DFT results

r²SCAN predicts that polar o-Hf0.5Zr0.5O2 with 6.25% of the cations replaced by Gd and 1.56% of the O sites left vacant as compensation ((111) film at -2% biaxial strain, one quasi-random Hf15Zr15Gd2O63 cell, uniform polarization reversal with the polar and spacer layers swapping roles) (remark: the same calculation in r2SCAN+rVV10 missed its lab check; real films switch at far lower fields) has an intrinsic Ec from the steepest slope of the path (forward) of 4.8 MV/cm and an intrinsic coercive field from max. dE/dP along the path, backward switching of 6.3 MV/cm.